(110) CoPt2Ni surface [Pmm2], film 8.6 angstroms in thickness; HSE06; vacuum work function 4.9 eV
VTaC2, (100) film, about 13 Å thick, with Cr for the outermost V; PBEsol; vacuum work function 4.3 eV
(11-20) HfTa2MoC3 surface [R3m], film 4.7 angstroms in thickness; r2SCAN+SOC; vacuum work function 3.8 eV
(110) MgV2Rh3 surface [P4/mmm], film 8.0 angstroms in thickness; r2SCAN; vacuum work function 4.5 eV
(100) La2Pd4P3 surface [I-4m2], film 4.2 angstroms in thickness; HSE06; vacuum work function 3.8 eV
Sc3HfC2S2 [P3m1], (11-20) surface, 8.5 Å film; PBEsol; vacuum work function 3.4 eV
(100) LaSnO surface [P4/nmm], film 4.0 angstroms in thickness; HSE06 (remark: doubtful); vacuum work function 3.4 eV
Ti2RuAu [P4/mmm], (110) surface, 4.3 Å film; PBEsol; vacuum work function 4.3 eV
(11-20) Sc4Pd2AuIn surface [R-3m], film 11.8 angstroms in thickness; r2SCAN; vacuum work function 3.7 eV
Mg4PtPdGe2, (11-20)-cut slab, slab thickness of about 9 Å; AM05; vacuum work function 3.8 eV
(110) AuSn surface [P4/mmm], film 14.6 angstroms in thickness; PBEsol+D3(BJ); vacuum work function 4.3 eV
YPdBC, (100)-cut slab, ≈9-Å-thick layer with the outermost Pd substituted by Cu, indices in the ordered crystal's lattice basis; OFR2; vacuum work function 3.4 eV
(11-20) VWTaC3 surface [P3m1], film 9.2 angstroms in thickness; r2SCAN+SOC; vacuum work function 4.2 eV
(10-10) NbAu2 surface [P6/mmm], film 4.0 angstroms in thickness; r2SCAN; vacuum work function 5.3 eV
Ti6CoCu [I4/mmm], (100) surface, 8.4 Å film; HSE06; vacuum work function 3.8 eV
(11-20) CoNiCu2 surface [R-3m], film 4.9 angstroms in thickness; PBEsol; vacuum work function 4.6 eV
(10-11) Co2AgSn4 surface [R-3m], film 7.1 angstroms in thickness; HSE06; vacuum work function 4.3 eV
(100) Pt2CuGa surface [I4/mmm], film 9.9 angstroms in thickness; optB86b-vdW; vacuum work function 5.1 eV
Ge2Te3 [P-31m], sheet, 1 layer; r2SCAN+rVV10; vacuum work function 5.1 eV
(100) NbSiC2 surface [Pmn2_1], film 7.9 angstroms in thickness; MVS; vacuum work function 4.1 eV
Y4CuZn2Ga [R-3m], (11-20) surface, 12.4 Å film; LDA; vacuum work function 3.7 eV
Hf3Zr2C5 [I4/mmm], (110) surface, 6.9 Å film; r2SCAN; vacuum work function 3.8 eV
(100) Ca2Ir2In surface [P4/mbm], film 10.3 angstroms in thickness; LDA; vacuum work function 2.5 eV
(110) VMnRuCo surface [F-43m], film 4.1 angstroms in thickness; PBEsol+SOC (remark: doubtful); vacuum work function 4.6 eV
(100) Hf4NbC5 surface [I4/m], film 14.5 angstroms in thickness; HSE06; vacuum work function 3.6 eV
(010) Nb5Te surface [Cmmm], film 20.6 angstroms in thickness; r2SCAN+SOC; vacuum work function 4.9 eV
(110) RuRh2Pt surface [P4mm], film 5.7 angstroms in thickness; LDA; vacuum work function 5.2 eV
(110) Ir2Ni5Ga surface [Fmmm], film 8.3 angstroms in thickness; PBEsol; vacuum work function 5.3 eV
(110) VNiGe surface [Pnma], film 7.7 angstroms in thickness; HSE06; vacuum work function 4.2 eV
(10-10) MgScGa surface [P6_3/mmc], film 12.3 angstroms in thickness; HSE12s; vacuum work function 3.9 eV
(100) BaAu4As2 surface [C2/m], film 12.0 angstroms in thickness; r2SCAN+SOC; vacuum work function 4.0 eV
MnV2S6 [C2/m], nanosheet, layer count 2; optPBE-vdW (remark: doubtful); vacuum work function 5.8 eV